WGe₂SiO₈ in Immm, biaxial ε_∥ = -2.4%, (001) plane by LDA → mean atomic volume 9.1 Å³ per atom
HfTiV₂O₈ in Imm2, (001) biaxial strain, ε_∥ = +1.6%, ε_⊥ = 0 by LDA → average DOS within approximately ±0.4 eV of the Fermi level 0.374 states/eV per atom, DOS spin polarization near E_F 70.16 %, maximum site-projected spin moment 0.765 Bohr magnetons, E(ε) − E(0) 7.837 meV atom⁻¹, mean in-plane normal stress in the tension-positive convention 7.823 GPa
CsCl-type LiHg in Pm-3m by r2SCAN (remark: without LO-TO splitting) → top zone-centre optical mode 261 1/cm
AgCu₂Sn in Fm-3m, biaxial ε_∥ = +3%, (111) plane by LDA → average DOS within approximately ±0.2 eV of the Fermi level 0.242 states/eV per atom, average v_F 10.73 10⁵ m/s